Simulation summary

formula	case	theory	remark	⁷¹Ga quadrupolar coupling constant C_Q [MHz]
a-InGaZnO₄	Ga atom (bonded to 4 O at 1.78 to 1.90 Å), melt-quench model no. 3, without defects	r2SCAN with semicore states	such values missed their lab check; a learned potential made the glass	18.0